DFT results

When fluorine-site sulfur in cubic rubidium hexafluorotitanate(IV) (space group Fm-3m) (substituted fraction x = 1/24) is calculated with LDA, the total magnetic moment per cell is 1 Bohr magnetons and the maximum atom-resolved spin moment is 0.950 Bohr magnetons.
When neutral antisite iron on the lanthanum sublattice in La2FeZnO6 (space group R-3) (40-atom host supercell, chemical potentials taken from the elemental phases) is calculated with AM05 (remark: doubtful: it includes the strain energy of another functional's geometry), the formation energy is 7.90 eV.
We ran PBEsol on antimony-site tellurium in a sheet of SbSeO (substituted fraction x = 1/10) and found that its lattice parameter a is 3.712 Å, its lattice parameter b is 14.65 Å, its separation of the outermost nuclei along the surface normal is 2.201 Å, its mean distance between the dopant and its 3 nearest neighbours is 1.998 Å and its relative change in area per atom is 1.367 %.
We ran r2SCAN on a neutral phosphorus vacancy (next to 3 Ga and 1 In) in In2Ga3P2Sb3 (space group Cm) (30-atom host supercell, chemical potentials taken from the elemental phases) (remark: doubtful) and found that its formation energy is 2.48 eV.
When tin-site chromium in Sr2PbO4-type dicadmium stannate (substituted fraction x = 1/4) is calculated with DD-r2SCANH (remark: doubtful: the run may have ended in a false, metastable or unconverged electronic or spin state), the calculated maximum gap around the Fermi energy is 1.549 eV, the calculated electronic gap between occupied and empty levels is 0.000 eV and the maximum atom-resolved spin moment is 2.417 Bohr magnetons.
We ran r2SCAN on the (110) surface of AgCu2 (space group I4/mmm) (5.7 Å film) and found that its mean nearest-neighbor separation is 2.512 Å, its vertical distance between the film's topmost and bottommost nuclei is 4.130 Å and its shortest interatomic distance is 2.419 Å.
We ran HSE06 on Sr substituting for La (6-fold site) in La3Pt9AlB2 (space group P-3m1) (1 in 6) and found that its electronic DOS in a window of about ±0.4 eV centered on the Fermi energy is 0.153 states/eV per atom.
We ran PBEsol+DMFT on the neutral hydrogen interstitial in CsFeF3 (space group Pm-3m) (supercell size: 35 atoms) and found that its highest long-lived on-site d-electron moment in the paramagnetic (PM) phase is 3.923 Bohr magnetons and its maximum equal-time d-shell moment is 3.932 Bohr magnetons.
When a neutral P interstitial in AlPS4 (space group C2/m) (48-atom cell) is calculated with r2SCAN+rVV10, the total magnetic moment per cell is 1 Bohr magnetons.
When Hf2CoNi3Si4 (space group P-4m2) is calculated with r2SCAN+rVV10, the electronic DOS in a window of about ±0.4 eV centered on the Fermi energy is 0.465 states/eV per atom, the DOS spin polarization near EF is 4.52 % and the maximum atom-resolved spin moment is 0.898 Bohr magnetons.
We ran r2SCAN+D3(BJ)-ATM on the (110) surface of thortveitite-type Sc2Ge2O7 (space group C2/m) (15.4 Å film) and found that its EA is 2.90 eV.
We ran HSE12 on the (11-20) face of ordered Mg0.5Cd0.5Te (space group R3m) (slab thickness = 11.4 Å) (remark: doubtful: it includes the strain energy of another functional's geometry) and found that its E_surf is 0.30 J m⁻².